Formula; Case; Functional; Remark; Isotropic component of the ¹⁷⁷Hf hyperfine tensor [MHz]; Axial part (A∥ − A_iso)/2 of the ¹⁷⁷Hf hyperfine tensor [MHz]
ferroelectric orthorhombic hafnium dioxide; N–Al complex (N_O–Al_Hf), charge +1, spin 1/2, on the O site with 3 Hf at a mean 2.10 Å, about C1 symmetry, nucleus: Hf with 7 O at 2.05 to 2.27 Å, 3.06 Å from the atom with the most spin; DFT-HSE06; "the electron may be partly the host's own; the isotropic part lacks core polarization"; 26.6; 2.21